optB88-vdW on rev-vdW-DF2 geometries predicts that an ordered monolayer of the sulfonic acid C4H10O3S (R-SO3H → RSO3* + ½ H2, R = butyl) on pristine (100) face of TiN (surface density 4.48 molecules per nm², 2 in each cell) (remark: this kind of calculation missed its lab check; such changes were mostly too negative; noisy by about 0.05 eV) has a change in work function on coating of 1.08 eV.
rev-vdW-DF2 predicts that an ordered monolayer of the phosphonic acid C11H26NO3P (R-PO(OH)2 → RPO3H* + ½ H2, R = 11-aminoundecyl) on clean Pt(111) (surface density 5 molecules per nm², 1 in each cell) (remark: this kind of calculation missed its lab check; such changes were mostly too negative; includes a rearrangement of the surface) has a change in work function on coating of -3.25 eV.
rev-vdW-DF2 predicts that an ordered monolayer of the thiol C4H10S (R-SH → RS* + ½ H2, R = butyl) on clean Ti(0001) (surface density 4.49 molecules per nm², 1 in each cell) (remark: this kind of calculation missed its lab check; r2SCAN+rVV10's magnetism here may be an artefact; such changes were mostly too negative; without spin, though the layer may be magnetic) has a change in work function on coating of -1.94 eV.
rev-vdW-DF2 gives an ordered monolayer of the carboxylic acid C13H26O2 (R-COOH → RCOO* + H*, R = dodecyl, H* on a surface anion) on bare hexagonal La2O3(0001) (4.99 molecules per nm², 2 per cell) (remark: this kind of calculation missed its lab check; such changes were mostly too negative; includes a rearrangement of the surface) a change in work function on coating (the step in the vacuum level, with no band bending) of -0.44 eV.
BEEF-vdW on rev-vdW-DF2 geometries predicts that an ordered monolayer of the sulfonic acid C4H10O3S (R-SO3H → RSO3* + H*, R = butyl, H* on a surface anion) on bare AlN(10-10) (2.59 molecules per nm², 2 per cell) (remark: this kind of calculation missed its lab check; such changes were mostly too negative) has a change in work function on coating (the step in the vacuum level, with no band bending) of -0.29 eV.
rev-vdW-DF2 predicts that an ordered monolayer of the phosphonic acid C10H6F17O3P (R-PO(OH)2 → RPO3H* + ½ H2, R = 1H,1H,2H,2H-perfluorodecyl) on clean Ni(111) (surface density 2.4 molecules per nm², 1 in each cell) (remark: this kind of calculation missed its lab check; such changes were mostly too negative) has a change in work function on coating of 0.18 eV.
BEEF-vdW on rev-vdW-DF2 geometries predicts that an ordered monolayer of the thiol C6H5F9S (R-SH → RS* + ½ H2, R = 1H,1H,2H,2H-perfluorohexyl) on clean Ru(0001) (surface density 3.17 molecules per nm², 2 in each cell) (remark: this kind of calculation missed its lab check; such changes were mostly too negative) has a change in work function on coating of 0.03 eV.
optB88-vdW on rev-vdW-DF2 geometries gives an ordered monolayer of the thiol C11H25NS (R-SH → RS* + H*, R = 11-aminoundecyl, H* on a surface anion) on adsorbate-free monoclinic WO₃(001) surface (surface density 1.84 molecules per nm², 1 in each cell) (remark: this kind of calculation missed its lab check; such changes were mostly too negative; protons moved, so the layer isn't quite the equation's product) a change in work function on coating (the step in the vacuum level, with no band bending) of -1.62 eV.
rev-vdW-DF2 gives an ordered monolayer of the sulfonic acid C18H38O3S (R-SO3H → RSO3* + ½ H2, R = octadecyl) on clean Al(111) (surface density 3.63 molecules per nm², 1 in each cell) (remark: this kind of calculation missed its lab check; such changes were mostly too negative; a thicker slab binds a little more weakly) a change in work function on coating of -0.28 eV.
rev-vdW-DF2 gives an ordered monolayer of the thiol C11H24S (R-SH → RS* + ½ H2, R = undecyl) on bare Ta(110) (3.72 molecules per nm², 2 per cell) (remark: this kind of calculation missed its lab check; such changes were mostly too negative) a change in work function on coating of -2.08 eV.
optB88-vdW on rev-vdW-DF2 geometries predicts that an ordered monolayer of the phosphonic acid C4H11O3P (R-PO(OH)2 → RPO3H* + ½ H2, R = butyl) on pristine (110) face of RuAl (surface density 3.19 molecules per nm², 2 in each cell) (remark: this kind of calculation missed its lab check; r2SCAN+rVV10's magnetism here may be an artefact; such changes were mostly too negative; noisy by about 0.05 eV) has a change in work function on coating of -1.34 eV.
BEEF-vdW on rev-vdW-DF2 geometries gives an ordered monolayer of the carboxylic acid C7H5F9O2 (R-COOH → RCOO* + H*, R = 1H,1H,2H,2H-perfluorohexyl, H* on a surface anion) on bare wurtzite ZnO(10-10) (surface density 2.98 molecules per nm², 1 in each cell) (remark: this kind of calculation missed its lab check; such changes were mostly too negative) a change in work function on coating (the step in the vacuum level, with no band bending) of 0.55 eV.
rev-vdW-DF2 predicts that an ordered monolayer of the alcohol C4H10O (R-OH → RO* + ½ H2, R = butyl) on clean Cu(100) (surface density 4.51 molecules per nm², 2 in each cell) (remark: this kind of calculation missed its lab check; such changes were mostly too negative) has a change in work function on coating of -1.17 eV.
optB88-vdW on rev-vdW-DF2 geometries gives an ordered monolayer of the carboxylic acid C13H26O2 (R-COOH → RCOO* + ½ H2, R = dodecyl) on bare (0001) surface of θ-TaN ending in an Ta layer (surface density 5.38 molecules per nm², 2 in each cell) (remark: this kind of calculation missed its lab check; such changes were mostly too negative; noisy by about 0.05 eV; a carboxylate has bent over, and binds through its carbon too) a change in work function on coating of -1.63 eV.
BEEF-vdW on rev-vdW-DF2 geometries predicts that an ordered monolayer of the alcohol C10H5F17O (R-OH → RO* + H*, R = 1H,1H,2H,2H-perfluorodecyl, H* on a surface anion) on pristine (100) face of MgO (surface density 3.79 molecules per nm², 2 in each cell) (remark: this kind of calculation missed its lab check; such changes were mostly too negative; protons moved, so the layer isn't quite the equation's product) has a change in work function on coating (the step in the vacuum level, with no band bending) of 1.25 eV.
BEEF-vdW on rev-vdW-DF2 geometries predicts that an ordered monolayer of the phosphonic acid C12H24F3O3P (R-PO(OH)2 → RPO3H* + ½ H2, R = 12,12,12-trifluorododecyl) on clean Au(111) (surface density 4.58 molecules per nm², 1 in each cell) (remark: this kind of calculation missed its lab check; such changes were mostly too negative; without the herringbone reconstruction) has a change in work function on coating of 0.58 eV.
rev-vdW-DF2 predicts that an ordered monolayer of the carboxylic acid C13H10O2 (R-COOH → RCOO* + H*, R = biphenyl-4-yl, H* on a surface anion) on pristine (10-10) face of GaN (surface density 4.06 molecules per nm², 2 in each cell) (remark: this kind of calculation missed its lab check; such changes were mostly too negative) has a change in work function on coating (the step in the vacuum level, with no band bending) of -1.33 eV.
rev-vdW-DF2 gives an ordered monolayer of the carboxylic acid C9H18O2 (R-COOH → RCOO* + H*, R = octyl, H* on a surface anion) on pristine (110) face of RuO₂ (surface density 2.55 molecules per nm², 1 in each cell) (remark: this kind of calculation missed its lab check; r2SCAN+rVV10's magnetism here may be an artefact; such changes were mostly too negative; without spin, though the layer may be magnetic) a change in work function on coating of -1.09 eV.
r2SCAN+rVV10 on rev-vdW-DF2 geometries predicts that an ordered monolayer of the amine C12H27N (R-NH2 → RNH2*, R = dodecyl) on adsorbate-free rutile-type TiO₂(110) (surface density 5.23 molecules per nm², 2 in each cell) (remark: this kind of calculation missed its lab check; sensitive to the slab's thickness; such changes were mostly too negative; not every molecule is bonded to the surface) has a change in work function on coating (the step in the vacuum level, with no band bending) of -1.79 eV.
rev-vdW-DF2 predicts that an ordered monolayer of the carboxylic acid C7HF5O2 (R-COOH → RCOO* + ½ H2, R = pentafluorophenyl) on clean W(110) (surface density 2.83 molecules per nm², 1 in each cell) (remark: this kind of calculation missed its lab check; such changes were mostly too negative; a carboxylate has bent over, and binds through its carbon too) has a change in work function on coating of 0.09 eV.
r2SCAN+rVV10 on rev-vdW-DF2 geometries predicts that an ordered monolayer of the carboxylic acid C7H5F9O2 (R-COOH → RCOO* + ½ H2, R = 1H,1H,2H,2H-perfluorohexyl) on clean Ir(111) (surface density 3.14 molecules per nm², 2 in each cell) (remark: this kind of calculation missed its lab check; such changes were mostly too negative) has a change in work function on coating of 0.07 eV.
rev-vdW-DF2 gives an ordered monolayer of the alkyne C8H6 (R-C≡CH → RCC* + ½ H2, R = phenyl) on clean Co(0001) (surface density 4.76 molecules per nm², 2 in each cell) (remark: this kind of calculation missed its lab check; such changes were mostly too negative) a change in work function on coating of -1.39 eV.
rev-vdW-DF2 gives an ordered monolayer of the thiol C6H6S (R-SH → RS* + ½ H2, R = phenyl) on clean Nb(110) (surface density 5.21 molecules per nm², 2 in each cell) (remark: this kind of calculation missed its lab check; such changes were mostly too negative) a change in work function on coating of -1.93 eV.
BEEF-vdW on rev-vdW-DF2 geometries gives an ordered monolayer of the phosphonic acid C4H11O3P (R-PO(OH)2 → RPO3H* + ½ H2, R = butyl) on pristine (100) face of TiC (surface density 4.29 molecules per nm², 2 in each cell) (remark: this kind of calculation missed its lab check; such changes were mostly too negative) a change in work function on coating of -0.07 eV.